Simulation summary

With transition-state theory on HSE06-D3(BJ)//r2SCAN+rVV10, we obtain for the reaction O-H* + ZrCl4 → O-ZrCl3* + HCl at a full inhibitor layer of (dimethylamino)trimethylsilane (bound by SiMe3(NMe2) + H* → SiC3H9* + C2H7N; 2.5 per nm²), less one molecule per cell, on amorphous HfO2 film surface with an areal OH density of 6.7/nm² (1.19 nm² cell, gas at 10 Pa) (remark: not checked against measurements; one patch of a glass that a learned potential made; with estimated vibrations) a log10 of the net rate per site in s⁻¹ at 150 °C, ignoring competing reactions of 3.4, a log10 of the net rate per site in s⁻¹ at 250 °C, ignoring competing reactions of 4.1 and a log10 of the net rate per site in s⁻¹ at 350 °C, ignoring competing reactions of 4.1.
With optB88-vdW//r2SCAN+rVV10, we obtain for the reaction O-[C3H9Si]* + Al(iBu)3 → O-Al(iBu)2* + [C3H9Si]iBu (Al(iBu)3 = triisobutylaluminium) at a full inhibitor layer of (dimethylamino)trimethylsilane (bound by SiMe3(NMe2) + H* → SiC3H9* + C2H7N; 2.8 per nm²) on amorphous SiO2 film surface with an areal OH density of 4.1/nm² (1.45 nm² cell) (remark: not checked against measurements; from a constrained structure, not a true saddle; one patch of a glass that a learned potential made; the slab has a lower form) a transition-state energy relative to the separated reactants of 1.28 eV and a ΔE‡ (from the adsorbed state) of 2.29 eV.
With transition-state theory on r2SCAN+rVV10, we obtain for the reaction C4H11Si* → C4H9* + H2Si* at a full inhibitor layer of butylsilane (bound by SiH3(nBu) → SiC4H11* + ½ H2; 4.7 per nm²) on bare tungsten(110) (1.48 nm² cell) (remark: this method missed its lab check on layers' densities and losses; a higher saddle may lie on the way; the products may lie far above their lowest places; with estimated vibrations) a log10 of the rate constant of the reverse reaction in s⁻¹ at 250 °C of 9.0.
Calculations on bis(ethylcyclopentadienyl)ruthenium adsorbed on a full inhibitor layer of 1,3-diisopropylimidazol-2-ylidene (bound by IiPr → C9H15N2* + ½ H2; 1.9 per nm²) on bare ruthenium(0001) (1.57 nm² cell) with r2SCAN+rVV10 (remark: not checked against measurements) yield an adsorption energy of the intact molecule, negative when bound of -0.67 eV.
With transition-state theory on optB88-vdW//r2SCAN+rVV10, we obtain for the reaction HfCl4 → HfCl3* + Cl* at a full inhibitor layer of pyridine (bound by pyridine → C5H4N* + ½ H2; 4.5 per nm²) on bare TiN(100) (1.78 nm² cell, gas at 10 Pa) (remark: not checked against measurements; from a constrained structure, not a true saddle; other bonds change too; the inhibitors move aside, over an unknown barrier; the product can fall back, so it assumes a further step that takes 1 s; the top may be a constrained point on the way into the layer; the top may be too high; with estimated vibrations) a log10 of the net rate per site in s⁻¹ at 150 °C, ignoring competing reactions of -18.0.
Calculations on the reaction [C6H6N]* + Si2Cl6 → Cl* + [C6H6N]Si(SiCl3)Cl2 at a full inhibitor layer of aniline (bound by aniline → C6H6N* + ½ H2; 5.4 per nm²) on bare copper(111) (1.48 nm² cell) with r2SCAN+rVV10 (remark: not checked against measurements; a surface atom is drawn up, over an unknown barrier) yield an energy change of reaction from isolated reactants to adsorbed products of 0.10 eV and a reaction energy to the fully separated products, referenced to the separated reactants of 1.02 eV.